Calculated properties

Crystal, Method, Remark, Dissociation energy at 0 K [eV]
the gas-phase dissociation Sc(MeCp) → Sc + MeCp, ωB97M-V//ωB97X-D3(BJ), not checked against measurements, 3.31